Computed values

Crystal  Symmetry  Method  Result
Gd3Mg2NO11Si3  F222, #22  r2SCAN meta-GGA  shear modulus 91 GPa; Young's modulus 230 GPa
(103)-oriented NbSe surface  I41md, #109  r²SCAN+rVV10  surface energy 1.09 J/m²
(010)-oriented AlCuGe2N4 surface  Pc, #7  r2SCAN meta-GGA  surface energy 1.75 J/m²
CoGa2Mg  Pnma, #62  r2SCAN meta-GGA  bulk modulus 107 GPa
Al2HfP2Se2  P-3m1, #164  r2SCAN meta-GGA  density 4.55 g/cm³; energy above competing phases 123 meV/atom; cohesive energy 4.59 eV/atom; states at Fermi level 0.12 per eV per atom
Zr2Fe3Ni  R-3m  r2SCAN meta-GGA  net magnetic moment 0.00 μB per atom
(013)-oriented CdIn2S8Zr2 surface  Imm2, #44  r2SCAN meta-GGA  surface energy 0.42 J/m²
ordered CdGe0.5Si0.5As0.5P1.5  P1, #1  r2SCAN meta-GGA  volume 22.5 Å³ per atom
Cu2O5Si2  P2/c, #13  HSE06 hybrid DFT  net magnetic moment 0.00 μB per atom
As4B3Ga  I-42m, #121  r²SCAN+rVV10  volume 15.6 Å³ per atom
BiO(NO3)  Aem2  r²SCAN+rVV10  volume 13.1 Å³ per atom
Bi12In19O48Re  C2, #5  r²SCANh  computed least direct gap 1.70 eV; density 7.96 g/cm³
Ca2O3Zr  P63/mmc, #194  r2SCAN meta-GGA  formation energy -3.04 eV per atom
PdRe3Ti4  P4/mmm, #123  r2SCAN meta-GGA  computed band gap 0.00 eV
AcCuSeTe  P21/c, #14  r²SCAN+rVV10  volume 26.5 Å³ per atom
Ga2S2Sb  P-3, #147  HSE06 hybrid DFT  computed band gap 1.49 eV